Formula & Space group & Functional & Remark & Highest zone-center phonon [cm⁻¹] \\
\hline
MgCu$_{2}$SiS$_{4}$ & Pmn2$_{1}$, no. 31 & r²SCANh & without LO-TO splitting & 527 \\